Computed values

Ti(NH3)Br2(ads) → Ti(NH3)Br(ads) + Br(ads) on TiN(100) with mixed N/Ti termination
functional: rev-vdW-DF2
remark: this method missed its lab check; the top lies below the separated reactants or products
transition-state energy relative to the adsorbed reactant: 0.87 eV

reaction CO* → C* + O* on Si-terminated C49-TiSi2(021) (axes a < c < b)
functional: RPBE//rev-vdW-DF2
transition-state energy relative to the adsorbed reactant: 1.15 eV
transition-state energy relative to the gas-phase reactant: 0.46 eV